Calculated properties

We ran PBEsol on HSE06 geometries on interstitial H (charge +1; 1.7 Å into the amorphous GeO2 from the interface; nearest its centre are H at 0.0 Å, O at 1.0 Å and O at 1.7 Å) in a stack of GeO₂/Ge(001) (remark: atoms' shifts narrowly missed their lab check; one small model of the interface) and found that its initial-state Ge 2p binding-energy shift caused by the defect (mean over 2 atoms 3.0 Å from the defect's centre) is 0.50 eV, its initial-state Ge 2p binding-energy shift caused by the defect (one atom 3.1 Å from the defect's centre) is 0.36 eV, its initial-state O 1s binding-energy shift caused by the defect (one atom 3.2 Å from the defect's centre) is 0.38 eV, its initial-state O 1s binding-energy shift caused by the defect (one atom 3.3 Å from the defect's centre, the lower in value of 2 sorts there) is 0.35 eV, its initial-state O 1s binding-energy shift caused by the defect (one atom 3.3 Å from the defect's centre, the higher in value of 2 sorts there) is 0.50 eV and its initial-state O 1s binding-energy shift caused by the defect (one atom 3.5 Å from the defect's centre) is 0.36 eV.